According to HSE06, the (101) face of Sc5Ru4Pt intermetallic (P4/mmm, #123) (6.2 Å film) has a calculated band gap of 0.00 eV. At the r2SCAN+rVV10 level, the (101) face of Zr4CoGa intermetallic (P4/mcc, #124) (8.3 Å film) shows a calculated band gap of 0.00 eV. At the HSE03 level, the (10-10) surface of PdPtGe (P63mc) (14.2 Å film) shows a calculated band gap of 0.00 eV. According to r2SCAN+rVV10, the (100) face of RbK2OsO4 (rubidium potassium osmium oxide) (I-4m2, #119) (6.3 Å film) has a calculated band gap of 0.43 eV. According to PBEsol, the (11-20) face of Na4CdAs2 (sodium cadmium arsenide) (R-3m, #166) (10.2 Å film) has a calculated band gap of 0.51 eV. According to HSE12s, PtCu3Al4 intermetallic (Im-3m, #229) has a calculated band gap of 0.00 eV. According to r²SCAN, the (001) face of Ir2PtGe4 (iridium platinum germanide) (C2/m, #12) (5.6 Å film) has a calculated band gap of 0.00 eV. According to HSE06, a film, in (100) orientation, of Ba2MgF6 (barium magnesium fluoride) (about 8 Å thick (on the ordered crystal's own axes), with H for the outermost F) has a calculated band gap of 4.28 eV. According to HSE06, KNCO(11-20) surface (R3m, #160) (8.3 Å film) has a calculated band gap of 5.51 eV. According to PBEsol, Sr2CuGe2 (strontium copper germanide) (C2/m, #12) has a calculated band gap of 0.00 eV. According to HSE06, the (101) face of Ti2Ge (titanium germanide) (I4/mcm, #140) (15.6 Å film) has a calculated band gap of 0.00 eV. According to TM, Zr2WCrMo2 intermetallic (C2/m, #12) has a calculated band gap of 0.00 eV. According to HSE06, the (100) face of MgNiSi (magnesium nickel silicide) (P4/nmm, #129) (7.7 Å film) has a calculated band gap of 0.00 eV. According to PBEsol, the (110) face of TiAu2Cu intermetallic (P4/mmm, #123) (4.2 Å film) has a calculated band gap of 0.00 eV. According to B1WC, GeSc2Te4 (I-4m2, #119) has a calculated band gap of 0.95 eV. According to HSEsol, Rb2Sb2Al2O7(10-10) surface (P-3m1, #164) (14.8 Å film) has a calculated band gap of 0.72 eV.